Computed values

With DFT-PBEsol, we obtain for orthorhombic Ag<sub>2</sub>CdGeSe<sub>2</sub>Te<sub>2</sub> in Fmm2 a calculated band gap of 0.00 eV.

Calculations on C14 Mg2Lu in P63/mmc with DFT-HSE06 yield a calculated band gap of 0.00 eV.

With r2SCANh, we obtain for triclinic Hg<sub>5</sub>Se<sub>4</sub>Te<sub>4</sub>Zn<sub>3</sub> in P1 a calculated band gap of 0.61 eV.

With DFT-r2SCAN, we obtain for a slab cut parallel to the (001) plane of InPt<sub>3</sub>Rh (about 8 Å thick ({110} on the underlying tetragonal axes), with Al for the outermost In) a calculated band gap of 0.00 eV.